1. clean (0001) surface of ruthenium, tricarbonyl(trimethylenemethane)ruthenium adsorbed on a full inhibitor layer of benzenethiol (bound by PhSH → C6H5* + S* + ½ H2; 1.9 per nm²), less one molecule per cell,, 1.57 nm² cell, gas at 10 Pa: transition-state theory on optB88-vdW//r²SCAN+rVV10 (remark: not checked against measurements; with estimated vibrations) log10 of the equilibrium fractional coverage by the intact molecule, ignoring reactions (250 °C) 0.0
2. amorphous Al2O3 with 7.2 OH per nm², tricarbonyl(cycloheptatriene)molybdenum adsorbed on a full inhibitor layer of (dimethylamino)trimethylsilane (bound by SiMe3(NMe2) + H* → SiC3H9* + C2H7N; 2.7 per nm²), 1.11 nm² cell, gas at 10 Pa: transition-state theory on HSE06-D3(BJ)//r²SCAN+rVV10 (remark: not checked against measurements; one patch of a glass that a learned potential made; the slab has a lower form; with estimated vibrations) log10 of the equilibrium fractional coverage by the intact molecule, ignoring reactions (250 °C) -6.5